First-principles data

1. SnAu2SbBi2 (space group Cm), at 1 GPa: PBEsol longest Sn–X distance (X = first-shell neighbor) 3.470 Å, relative change in volume ΔV/V_0 -1.330 %
2. C18H16O2 (space group P21/c): SevenNet-l3i5+D3(BJ) (machine-learned potential) (remark: doubtful: it relaxed to a cell whose proportions differ from the given one's by over 8%) cell volume per atom 9.2 Å^3/atom
3. Mg4Hg3S6Se (space group R3m, #160): PBEsol theoretical minimum vertical band gap 0.565 eV
4. C18H18Cl2N2O2 (space group P-1): HSE06+D3(BJ) theoretical electronic band gap 3.86 eV
5. La3Rh4Ga4 (space group Immm, #71): PBEsol ΔE_f -0.75 eV atom⁻¹
6. Co2PdSiO4 (space group Fmm2, #42), +1.5% biaxial strain parallel to (001): r²SCAN lattice constant a 6.704 Å, unit-cell parameter b 6.738 Å, c 8.351 Å, theoretical density 5.571 g/cc, average nearest-neighbor distance ⟨d_NN⟩ 1.799 Å, shortest center-to-vertex distance in the O coordination polyhedron 1.633 Å
7. MoRu2Ni (space group P4/mmm, #123), lattice fixed to that of NbRu2Ni: PBEsol net magnetization 0.00 μB/atom
8. UFe2Si2 (space group I4/mmm), +0.75% biaxial strain in the (001) plane: SevenNet-l3i5 (machine-learned potential) energy relative to the unstrained structure 1.598 meV per atom, average in-plane stress (σ_xx + σ_yy)/2 (tensile > 0) 2.340 GPa
9. RhPdIn2 (space group Pm-3m, #221): HSE06 (remark: doubtful: it includes the strain energy of another functional's geometry) ΔE vs. Fm-3m order -17.63 meV per atom
10. Zr3IrCo2 (space group P-3m1): PBEsol (remark: not the ground state) density of states within about 0.4 eV of the Fermi energy 0.966 states/eV per atom, spin polarisation near the Fermi level -4.68 %, largest local spin magnetic moment μ_spin 1.061 μ_B
11. Cr2P (space group Pnma, #62): AM05 density of states within about 0.4 eV of the Fermi energy 1.042 states/eV per atom, spin polarisation near the Fermi level 1.33 %, largest local spin magnetic moment μ_spin 1.067 μ_B
12. TiWS3Se (space group R3m, #160): r2SCAN+D3(BJ) density of states within about 0.2 eV of the Fermi energy 0.354 states/eV per atom